perovskite SrTiO₃ supercell of 8 formula units with 1 Ti replaced by In and another 1 by Nb, relaxed to zero stress, lowest-energy configuration sampled, SG P1 / r2SCAN+rVV10 (remark: not checked against measurements) / mean bond length of In: 2.106 Å / shortest bond of In: 2.099 Å / effective coordination number of In: 6 / largest displacement of In from its ideal site: 0.02 Å / largest displacement of O from its ideal site: 0.44 Å